{"compound": "4H-SiC", "space_group": "P63mc", "system": "Os on Si's site, 4H polytype, charge +1, spin 1/2, on the quasi-cubic site of Si, about Cs symmetry, nucleus: Si with 4 C at 1.87 to 1.91 Å, 3.11 Å from the atom with the most spin, mean of 4 alike", "method": "HSE06", "net spin on the atom (in its Voronoi cell) [electrons]": 0.018, "net s spin on the atom (in its PAW sphere) [electrons]": 0.004, "net p spin on the atom (in its PAW sphere) [electrons]": 0.011, "net d spin on the atom (in its PAW sphere) [electrons]": 0.001}
{"compound": "monoclinic hafnium oxide", "space_group": "P21/c", "system": "carbon incorporated on the oxygen sublattice complexed with tin incorporated on the hafnium sublattice, charge -1, spin 1/2, on the O site with 4 Hf at a mean 2.20 Å, about C1 symmetry, nucleus: Hf with 6 O at 2.03 to 2.28 Å and 1 C at 2.24 Å, 2.24 Å from the atom with the most spin", "method": "r2SCAN on HSE06 geometries", "remark": "this charge is never the stable one", "net spin on the atom (in its Voronoi cell) [electrons]": 0.033}
{"compound": "diamond cubic Si", "space_group": "Fd-3m", "system": "Au on Si's site next to interstitial vanadium (V, which isn't a vacancy), charge +2, spin 1, about C2v symmetry, nucleus: Si with 4 Si at 2.35 to 2.36 Å, 4.8 Å from the atom with the most spin, mean of 2 alike", "method": "DD-PBE0 on HSE06 geometries", "net spin on the atom (in its Voronoi cell) [electrons]": -0.002}
{"compound": "GaAs (gallium arsenide)", "system": "carbon incorporated on the arsenic sublattice complexed with a gallium-on-arsenic antisite, charge 0, spin 1/2, about Cs symmetry, nucleus: Ga with 4 As at 2.45 to 2.48 Å, 6.04 Å from the atom with the most spin, mean of 2 alike", "method": "DD-PBE0 on HSE06 geometries", "remark": "probably depends on the cell's size", "net spin on the atom (in its Voronoi cell) [electrons]": 0.013}
{"compound": "InP (indium phosphide)", "system": "phosphorus vacancy complexed with interstitial hydrogen, charge +1, spin 1/2, about Cs symmetry, nucleus: P with 4 In at 2.55 to 2.56 Å, 6.46 Å from the atom with the most spin, mean of 2 alike", "method": "HSE06", "remark": "this charge is never the stable one", "net spin on the atom (in its Voronoi cell) [electrons]": 0.015, "net s spin on the atom (in its PAW sphere) [electrons]": 0.002, "net p spin on the atom (in its PAW sphere) [electrons]": 0.007}
{"compound": "zinc-blende GaP", "space_group": "F-43m", "system": "Os on Ga's site, charge 0, spin 1/2, about C3v symmetry, nucleus: Os with 4 P at 2.27 to 2.30 Å, part of the defect and with the most spin", "method": "PBEsol on HSE06 geometries", "net spin on the atom (in its Voronoi cell) [electrons]": 0.376}
{"compound": "alpha-alumina", "space_group": "R-3c", "system": "gallium incorporated on the aluminum sublattice complexed with the oxygen vacancy, charge +1, spin 1/2, about C1 symmetry, nucleus: O with 3 Al at 1.86 to 1.97 Å and 1 Ga at 1.90 Å, 1.9 Å from the atom with the most spin", "method": "r2SCAN on HSE06 geometries", "remark": "this charge is never the stable one", "net spin on the atom (in its Voronoi cell) [electrons]": 0.037}
{"compound": "GaN (gallium nitride)", "system": "manganese incorporated on the gallium sublattice complexed with interstitial hydrogen, charge 0, spin 5/2, about C3v symmetry, nucleus: Mn with 1 H at 1.90 Å and 4 N at 2.00 to 2.46 Å, part of the defect and with the most spin", "method": "PBEsol on HSE06 geometries", "net spin on the atom (in its Voronoi cell) [electrons]": 4.150}
{"compound": "baddeleyite (zirconia)", "system": "fluorine incorporated on the oxygen sublattice complexed with titanium incorporated on the zirconium sublattice, charge 0, spin 1/2, on the O site with 3 Zr at a mean 2.09 Å, about C1 symmetry, nucleus: Ti with 6 O at 2.03 to 2.27 Å and 1 F at 2.14 Å, part of the defect and with the most spin", "method": "HSE06", "net spin on the atom (in its Voronoi cell) [electrons]": 0.903, "net s spin on the atom (in its PAW sphere) [electrons]": 0.005, "net p spin on the atom (in its PAW sphere) [electrons]": 0.006, "net d spin on the atom (in its PAW sphere) [electrons]": 0.872}
{"compound": "HfZrO4", "space_group": "Pc", "system": "Ag on Hf's site, polar orthorhombic phase, Hf and Zr in alternate (001) planes, charge 0, spin 1/2, about C1 symmetry, nucleus: Zr with 7 O at 2.02 to 2.27 Å, 2.1 Å from the atom with the most spin", "method": "PBEsol on HSE06 geometries", "net spin on the atom (in its Voronoi cell) [electrons]": -0.011}
{"compound": "monoclinic gallium oxide", "system": "titanium incorporated on the gallium sublattice complexed with interstitial hydrogen, charge +1, spin 1/2, on the Ga site with 6 O at a mean 2.00 Å, about C1 symmetry, nucleus: Ti with 6 O at 1.95 to 2.21 Å, part of the defect and with the most spin", "method": "HSE06", "net spin on the atom (in its Voronoi cell) [electrons]": 0.910, "net s spin on the atom (in its PAW sphere) [electrons]": 0.006, "net p spin on the atom (in its PAW sphere) [electrons]": 0.006, "net d spin on the atom (in its PAW sphere) [electrons]": 0.879}
{"compound": "Ge (germanium)", "system": "cobalt substitutional, at the measured lattice, charge -2, spin 3/2, about Td symmetry, nucleus: Ge with 1 Co at 2.35 Å and 3 Ge at 2.45 Å, 2.35 Å from the atom with the most spin, mean of 4 alike", "method": "HSE06", "net spin on the atom (in its Voronoi cell) [electrons]": 0.020, "net s spin on the atom (in its PAW sphere) [electrons]": 0.006, "net p spin on the atom (in its PAW sphere) [electrons]": -0.016, "net d spin on the atom (in its PAW sphere) [electrons]": 0.004}